Task: estimate the r2SCAN+rVV10 result for Sc-alloyed layered hexagonal AlN (buckling fixed at zero) with an overall Sc cation fraction of 16.7% and doped and undoped layers alternating along the c axis (no external stress, supercell composition Al40Sc8N48).
Answer: lattice constant a 3.362 Å and lattice constant c 4.213 Å

Task: estimate the r2SCAN+rVV10 result for O3 on mono-Cl-terminated Ge(100)-(2×1), both dimer atoms carrying one Cl each (associative (non-dissociative) adsorption at 0.78 nm⁻²) (remark: distant slab atoms move, so it may depend on the cell's size; at best metastable, as a reacted form is lower in r2SCAN+rVV10; a bond of the surface opens).
Answer: net Bader charge on the adsorbate -1.38 e and vacuum level shift on adsorption -0.05 eV

Task: estimate the transition-state theory on r2SCAN+rVV10 result for the reaction Ru(tmm)(CO)3 → Ru(tmm)(CO)2* + CO (Ru(tmm)(CO)3 = tricarbonyl(trimethylenemethane)ruthenium) at a full inhibitor layer of CF3COOH (bound by CF3COOH + OH* → C2O2F3* + H2O; 3.4 per nm²) on amorphous SiO2 with 4.1 OH per nm² (1.45 nm² cell, gas at 10 Pa) (remark: not checked against measurements; an unconfirmed saddle; one patch of a glass that a learned potential made; the separated products may be too high; the slab has a lower form; with estimated vibrations).
Answer: log10 of the net rate per site in s⁻¹, ignoring competing reactions (150 °C) -21.6, log10 of the net rate per site in s⁻¹, ignoring competing reactions (250 °C) -17.8 and log10 of the net rate per site in s⁻¹, ignoring competing reactions (350 °C) -15.2

Q: What does HISS give for V_O with NH added, near the amorphous Al2O3/amorphous InGaZnO4 interface (2.0 Å into the a-Al2O3 from interface 1) (remark: one site in one model; a lower structure may be missing; includes a wider rearrangement of the stack; not checked against measurements)?
A: The passivation reaction energy (negative if exothermic) exchanging atoms with N2 molecules and H2 molecules (Fermi level at mid-gap of amorphous InGaZnO4) is 0.51 eV and the passivation reaction energy (negative if exothermic) from NH3, releasing H2 (Fermi level at mid-gap of amorphous InGaZnO4) is 1.74 eV.

Task: estimate the rev-vdW-DF2 result for the reaction cyclo[CH(O)CHCHCHCHCH]* → C6H6* + O* on Mo(111) (remark: not checked against measurements).
Answer: reaction energy (each species adsorbed separately) -1.16 eV

Q: What does r2SCAN on a learned potential's geometries give for an excess chlorine atom in a-WN (mean of the per-cell values) (remark: a learned potential made the glass; too high, as those sites weren't relaxed in DFT)?
A: The median energy of its other sites above the most stable is 4.46 eV.

Q: What does DD-PBE0 on HSE06 geometries give for C_Si–Co_i in silicon (charge 0, spin 1/2, about C2v symmetry, nucleus: Si with 1 C at 1.99 Å, 1 Co at 2.37 Å and 3 Si at 2.44 to 2.46 Å, 2.37 Å from the atom with the most spin, mean of 2 alike)?
A: The net spin on the atom (in its Voronoi cell) is 0.017 electrons.

Task: estimate the PBEsol on rescaled r2SCAN geometries result for a free-standing [110] nanowire (d = 0.45 nm) of niobium (Im-3m) (4-atom repeat unit, axial transport at 300 K) (remark: not checked against measurements; the k-mesh may miscount a channel; run without spin, though it may be magnetic).
Answer: ballistic conductance (Fermi level shifted by -0.2 eV) 5.58 G₀, ballistic conductance (Fermi level shifted by -0.1 eV) 5.91 G₀, ballistic conductance (Fermi level shifted by +0.1 eV) 4.26 G₀ and ballistic conductance (Fermi level shifted by +0.2 eV) 3.91 G₀

Task: estimate the r2SCAN-D4//ωB97X-D3(BJ) result for the Sr⁺ + OH + 2e⁻ product channel in the electron ionization of gas-phase Sr(OH) (remark: not checked against measurements).
Answer: thermochemical threshold energy at 0 K 9.75 eV

Q: What does ωB97X-D3(BJ) give for gaseous Pd(CO)3⁺ (doublet, cation of: tricarbonylpalladium)?
A: The shortest Pd-C distance (center to ligand) is 2.065 Å, the longest Pd-C distance (center to ligand) is 2.103 Å, the smallest C-Pd-C angle is 97 degrees and the largest C-Pd-C angle is 166 degrees.

Task: estimate the CCSD(T)//ωB97X-D3(BJ) result for the SiF2Cl + Cl channel of gas-phase SiF2Cl2 dissociation (remark: not checked against measurements).
Answer: bond dissociation energy at 0 K 4.94 eV

Task: estimate the HSE06 ΔSCF on r2SCAN geometries result for an O atom (neighbours In at 2.05 Å (which has 5 O), In at 2.09 Å (5 O), In at 2.17 Å (5 O); 2.78 Å from the defect) at an O vacancy (charge +2; the missing O was bonded to 4 In; nearest metals In at 2.1 Å, In at 2.2 Å, In at 2.9 Å, In at 3.0 Å and In at 3.9 Å) in amorphous In2O3 (remark: not checked against measurements; a learned potential made the glass; without the cell's charged background, about 0.2 eV higher per unit of positive charge).
Answer: core-level O 1s binding-energy shift (relative to its element's mean in the defect-free film) 0.57 eV